First-principles data

PBEsol ΔSCF on r2SCAN+rVV10 geometries predicts that a C atom (bonded to 3 H and C) of intact adsorbed BuOH on hydroxylated anatase TiO2(001), with 4.7 terminal OH per nm² (coverage 0.78 per nm²) (remark: not checked against measurements; the real surface's full reconstruction is left out) has a core-level C 1s binding-energy shift (relative to C bonded to 3 H and C in gaseous BuOH) of -0.37 eV. r2SCAN ΔSCF on r2SCAN+rVV10 geometries predicts that a C atom (in C8H13HfO; bonded to 3 H and C) of the adsorbed product of the step O-H* + Hf(MeCp)2Me(OMe) → O-Hf(MeCp)Me(OMe)* + MeCpH on α-cristobalite SiO2 (101) with silanol number αOH = 4.9 nm⁻² (single silanols) (θ = 0.61 nm⁻²) (remark: not checked against measurements; the product may have lower forms) has a core-level C 1s binding-energy shift (relative to C bonded to 3 H and C in gaseous Hf(MeCp)2Me(OMe)) of 0.36 eV. r2SCAN ΔSCF on r2SCAN+rVV10 geometries gives a C atom (in C6H7; bonded to H and 2 C, and to Ru of the surface; one of 4 alike) of reacted Pt(MeCp)Me3 (split into C2H6Pt (on Ru), C6H7 (on Ru) and CH3 (on Ru)) on bare Ru(0001) (coverage 0.99 per nm²) (remark: not checked against measurements; other products may be lower) a core-level C 1s binding-energy shift (relative to C bonded to H, 2 C and Pt in gaseous Pt(MeCp)Me3, a mean over 4 such atoms, after adding the adsorbate-free surface's work function) of -1.05 eV, an initial-state part of the C 1s shift (relative to C bonded to H, 2 C and Pt in gaseous Pt(MeCp)Me3, a mean over 4 such atoms, after adding the adsorbate-free surface's work function) of 1.32 eV and a final-state (screening) part of the C 1s shift (relative to C bonded to H, 2 C and Pt in gaseous Pt(MeCp)Me3, a mean over 4 such atoms, after adding the adsorbate-free surface's work function) of -2.37 eV.